First-principles data

single Ru adatom on the Ru_0.75Sb_0.25 surface alloy on Ru(0001) (alloyed in the top layer only) / GGA-PBEsol (remark: functionals disagree on its spin; the added element's arrangement is assumed) / shortest distance to an Ru atom at the most stable adsorption site 2.36 Å / height above the topmost atom of the clean surface at the most stable adsorption site 1.32 Å / net Bader charge at the lowest-energy adsorption site -0.08 e / absolute Hirshfeld spin moment of the adatom at its most stable site 0.00 Bohr magnetons